GaN/Ga0.875In0.125N, strained to Al0.1875Ga0.8125N (0001); HSE06 with spin–orbit coupling; conduction band offset ΔEc (positive if lower in GaN): -0.362 eV; calculated band gap of GaN: 3.25 eV; calculated band gap of Ga0.875In0.125N: 2.73 eV
Cd0.375Hg0.625S/CdSe0.125S0.875, strained to InP (001); HSE06 with spin–orbit coupling; conduction band offset ΔEc (positive if lower in Cd0.375Hg0.625S): 0.710 eV; valence band offset ΔEv (positive if lower in CdSe0.125S0.875): 0.333 eV; calculated band gap of Cd0.375Hg0.625S: 0.926 eV; calculated band gap of CdSe0.125S0.875: 1.97 eV
In0.875Ga0.125As0.8125P0.1875/InP0.1875As0.8125, strained to In0.875Ga0.125As0.8125P0.1875 (001); HSE06 with spin–orbit coupling; conduction band offset ΔEc (positive if lower in In0.875Ga0.125As0.8125P0.1875): -0.00377 eV; valence band offset ΔEv (positive if lower in InP0.1875As0.8125): -0.0283 eV; calculated band gap of In0.875Ga0.125As0.8125P0.1875: 0.527 eV; calculated band gap of InP0.1875As0.8125: 0.495 eV
Ga0.9375In0.0625As/Al0.625Ga0.375As0.75Sb0.25, strained to GaAs (001); HSE06 with spin–orbit coupling; conduction band offset ΔEc (positive if lower in Ga0.9375In0.0625As): 0.312 eV; valence band offset ΔEv (positive if lower in Al0.625Ga0.375As0.75Sb0.25): -0.0842 eV; calculated band gap of Ga0.9375In0.0625As: 1.19 eV; calculated band gap of Al0.625Ga0.375As0.75Sb0.25: 1.42 eV
Hg0.125Zn0.8125Mg0.0625Te/In0.1875Al0.6875Ga0.125Sb on GaSb(110); HSE06 with spin–orbit coupling (remark: this method failed a lab check: barrier for electrons); conduction band offset ΔEc (positive if lower in Hg0.125Zn0.8125Mg0.0625Te): 0.0297 eV
AlAs0.625Sb0.375/Al0.1875Ga0.8125As0.4375Sb0.5625 on InP(001); HSE06 with spin–orbit coupling; conduction band offset ΔEc (positive if lower in AlAs0.625Sb0.375): -0.0727 eV; valence band offset ΔEv (positive if lower in Al0.1875Ga0.8125As0.4375Sb0.5625): -0.487 eV; calculated band gap of AlAs0.625Sb0.375: 1.52 eV; calculated band gap of Al0.1875Ga0.8125As0.4375Sb0.5625: 0.962 eV
Ga0.8125In0.1875As/In0.1875Al0.0625Ga0.75As0.75Sb0.25, strained to GaAs (001); HSE06 with spin–orbit coupling; conduction band offset ΔEc (positive if lower in Ga0.8125In0.1875As): 0.136 eV; valence band offset ΔEv (positive if lower in In0.1875Al0.0625Ga0.75As0.75Sb0.25): -0.358 eV; calculated band gap of Ga0.8125In0.1875As: 1.03 eV; calculated band gap of In0.1875Al0.0625Ga0.75As0.75Sb0.25: 0.813 eV
Zn0.0625Cd0.9375Se/Hg0.4375Cd0.5Mg0.0625Se on Zn0.125Cd0.875Se(001); HSE06 with spin–orbit coupling; conduction band offset ΔEc (positive if lower in Zn0.0625Cd0.9375Se): -0.486 eV; valence band offset ΔEv (positive if lower in Hg0.4375Cd0.5Mg0.0625Se): -0.221 eV; calculated band gap of Zn0.0625Cd0.9375Se: 1.41 eV; calculated band gap of Hg0.4375Cd0.5Mg0.0625Se: 0.701 eV
Al0.4375In0.5625As/Al0.625Ga0.375As0.4375Sb0.5625, strained to InAs (110); HSE06 with spin–orbit coupling; conduction band offset ΔEc (positive if lower in Al0.4375In0.5625As): 0.619 eV; valence band offset ΔEv (positive if lower in Al0.625Ga0.375As0.4375Sb0.5625): -0.346 eV; calculated band gap of Al0.4375In0.5625As: 0.762 eV; calculated band gap of Al0.625Ga0.375As0.4375Sb0.5625: 1.04 eV
Ga0.75In0.25As/In0.5Al0.5As0.375P0.625, strained to In0.1875Al0.8125As (001); HSE06 with spin–orbit coupling; conduction band offset ΔEc (positive if lower in Ga0.75In0.25As): 0.590 eV; valence band offset ΔEv (positive if lower in In0.5Al0.5As0.375P0.625): 0.536 eV; calculated band gap of Ga0.75In0.25As: 0.894 eV; calculated band gap of In0.5Al0.5As0.375P0.625: 2.02 eV
In0.4375Al0.5625As/AlAs on In0.4375Al0.5625As(001); HSE06 with spin–orbit coupling; conduction band offset ΔEc (positive if lower in In0.4375Al0.5625As): -0.00444 eV; valence band offset ΔEv (positive if lower in AlAs): 0.110 eV; calculated band gap of In0.4375Al0.5625As: 1.59 eV; calculated band gap of AlAs: 1.69 eV
AlAs0.875Sb0.125/In0.1875Al0.75Ga0.0625As0.9375Sb0.0625 on GaAs(001); HSE06 with spin–orbit coupling; conduction band offset ΔEc (positive if lower in AlAs0.875Sb0.125): 0.103 eV; valence band offset ΔEv (positive if lower in In0.1875Al0.75Ga0.0625As0.9375Sb0.0625): -0.0788 eV; calculated band gap of AlAs0.875Sb0.125: 1.62 eV; calculated band gap of In0.1875Al0.75Ga0.0625As0.9375Sb0.0625: 1.65 eV